DFT results

1. (010) M'-type TaGdO₄ surface, 10.9 Å film: DFT-PBEsol surface energy 0.7 J/m2
2. NbWMo3 (I4mm), (110) surface, 6.7 Å film: r2SCAN+SOC (remark: doubtful: it includes the strain energy of another functional's geometry) surface energy 3.1 J/m2